Compound & Symmetry & Case & Method & Result \\
\hline
polar orthorhombic HfO$_{2}$ & #29 & H at an interstitial site & DFT-r2SCAN & minimum H–O interatomic distance in charge state +1 0.98 angstrom; minimum H–Hf interatomic distance in charge state -1 1.92 angstrom \\
wurtzite ZnO & P63mc & interstitial H & DD-RSH-CAM & minimum H–O interatomic distance in charge state +1 0.95 angstrom \\
corundum (Al$_{2}$O$_{3}$) & - & H at an interstitial site & DD-RSH-CAM & minimum H–O interatomic distance in charge state +1 0.97 angstrom; minimum H–Al interatomic distance in charge state -1 1.66 angstrom \\
ZnInGaO$_{4}$ & #160 & H at an interstitial site & DFT-r2SCAN & minimum H–O interatomic distance in charge state +1 0.98 angstrom \\
ZrO$_{2}$ & #137 & H substitutional on O & DD-RSH-CAM & minimum H–O interatomic distance in charge state +3 0.97 angstrom; off-center distance of the H dopant, charge state +3 2.00 angstrom; minimum H–Zr interatomic distance in charge state +1 2.09 angstrom; off-center distance of the H dopant, charge state +1 0.15 angstrom; minimum H–Zr interatomic distance in charge state -1 1.95 angstrom; off-center distance of the H dopant, charge state -1 1.19 angstrom \\
Pb$_{2}$ZrTiO$_{6}$ & #160 & H at an interstitial site & DFT-HSE06 & minimum H–O interatomic distance in charge state +1 0.97 angstrom; minimum H–O interatomic distance in charge state 0 0.97 angstrom; minimum H–Zr interatomic distance in charge state -1 2.00 angstrom \\